First-principles data

Formula & Case & Method & Remark & Isotropic Si-29 hyperfine coupling of the atom with the most spin (charge state +2) [MHz] \\
\hline
Si_C near the interface of 4H-SiC(112̄0) capped with nitrided SiO₂ & in 4H-SiC, 6.8 Å from interface 2, site coordinated by 4 Si & HSE06 & one site in one model; this method missed its lab check & 0.2 \\